Calculated properties

crystal; system; method; remark; net Mo deposition per ALD cycle at 200 °C [atoms/nm²]; net Mo deposition per ALD cycle at 300 °C [atoms/nm²]; net Mo deposition per ALD cycle at 400 °C [atoms/nm²]
thermal ALD of Mo on Mo(110) using MoF₅ and Si₂H₆; doses: 10 Pa for 2 s then 100 Pa for 10 s, with 5 s purges; a mean-field microkinetic model on RPBE//rev-vdW-DF2 (worse than guessing on published processes); "this model missed its lab check; some by-products' volatility is assumed; self-limited growth"; 7.2; 11; 9.6